Calculated properties

Sr6NiCu (P-31c) by DFT-r2SCAN → average QTAIM atomic volume of Sr 36.3 Å³, average QTAIM atomic volume of Ni 64.2 Å³, average QTAIM atomic volume of Cu 61.6 Å³
K2CaNpSe4 (P2/m) by r2SCAN+rVV10 → average QTAIM atomic volume of K 21.5 Å³, average QTAIM atomic volume of Ca 13.9 Å³, average QTAIM atomic volume of Np 20.6 Å³, average QTAIM atomic volume of Se 39.2 Å³
ordered Na0.5Li1.5US3 (C2/m) by DFT-r2SCAN → average QTAIM atomic volume of Na 8.7 Å³, average QTAIM atomic volume of Li 4.0 Å³, average QTAIM atomic volume of U 19.5 Å³, average QTAIM atomic volume of S 31.7 Å³
NiPd7 (Fm-3m) by DFT-r2SCAN → average QTAIM atomic volume of Ni 11.4 Å³, average QTAIM atomic volume of Pd 15.0 Å³